Computed values

SrMn4As2Te2 (I4/mmm) by r2SCAN+rVV10 → cell volume per atom 24.4 Å3/atom
LiGd6ZnAl2 (Cmm2) by PBE → cell volume per atom 26.7 Å3/atom